Simulation summary

compound & symmetry & system & theory & result \\
\hline
AlCNi3 & Pm-3m & - & MACE-MPA-0 (machine-learned potential) & bulk modulus 185 GPa \\
Cr$_3$GaP & Pm$\bar{3}$m & - & LDA & volume 15 Å^3/atom \\
ordered Ga$_{0.75}$Al$_{0.25}$N & P$\bar{4}$3m & +0.5% uniaxial strain along [111] & SevenNet-0+D3(BJ) (machine-learned potential) & volume 11 Å^3/atom \\
Ni$_6$MoSi$_6$ & P6/mmm & +1.2% biaxial strain in the (0001) plane & PBE & strain perpendicular to the (0001) plane -0.606 % \\